Simulation summary

We ran DFT-HSE06 on Ca2BiInS5 in Cmc21 (at 4 GPa) and found that its average volume per atom is 22.0 A^3/atom.
When PtSSe in P63mc is calculated with r2SCAN+rVV10, the theoretical density is 8.227 g/cm3, the avg. NN distance rNN is 2.441 angstrom, the length of lattice vector a is 3.624 angstrom, the length of lattice vector c is 10.86 angstrom and the average distance from the Pt site to its 6 nearest neighbors is 2.452 angstrom.
We ran PET-OMat-S (machine-learned potential) on B5P2BiSb2 in R3m and found that its lowest zone-centre optic mode frequency (negative when imaginary) is 60.26 cm^-1.
We ran DFT-HSE06 on MnCoPd2Ge8 (manganese cobalt palladium germanide) in I4mm (remark: not the ground state) and found that its net magnetic moment μ is 0.36 μB per atom.
We ran rev-vdW-DF2 on Ti2VS3Se3 in Cm and found that its theoretical density is 4.503 g/cm3, its avg. NN distance rNN is 2.442 angstrom, its length of lattice vector a is 15.37 angstrom, its b is 3.354 angstrom, its length of lattice vector c is 7.232 angstrom and its lattice angle β of the conventional cell is 108.4 deg.
When intermetallic Sc4IrCoPd2 in R-3m is calculated with MACE-MPA-0 (machine-learned potential), the average volume per atom is 17.0 A^3/atom.
We ran r2SCAN+D3(BJ) on C8H20Cl4Se2Sn in P21/c and found that its hole effective mass (harmonic mean over directions) is 2.969 m0.
We ran PBEsol+DMFT on Cr4AgZnS8 (chromium silver zinc sulfide) in F-43m and found that its largest local d moment surviving at long times in the paramagnet is 3.073 μ_B and its largest instantaneous d-electron local moment is 3.305 μ_B.
When intermetallic Hf3Pd5 in P4/mmm is calculated with BEEF-vdW, the theoretical E_gap is 0.00 eV.
When Al3InPSb3 in R3m is calculated with DFT (LDA), the electron effective mass m* is 0.08 m0.
We ran rSCAN on β-silver gallate ((100) biaxial strain, ε = +1%) and found that its median of the optical transition energies is 6.671 eV.
When Ga7AlS8 (gallium aluminum sulfide) in P3m1 is calculated with rVV10, the electron effective mass m* is 0.19 m0.
We ran SCAN on intermetallic InScBi in P4/nmm (remark: doubtful: it includes the strain energy of another functional's geometry) and found that its formation enthalpy is -0.45 eV per atom.
When intermetallic Ti4PtNiAl6 in Imm2 is calculated with OFR2, the N(E) within ~0.4 eV of EF is 0.693 states/eV per atom.
When Na2La2SbCl5 in I4/mmm (at 0.5 GPa) is calculated with r2SCAN+D3(BJ), the relative volume change is -2.359 %.
When Y2Ir4InGe3 in P-4m2 is calculated with DFT (LDA), the theoretical E_gap is 0.00 eV.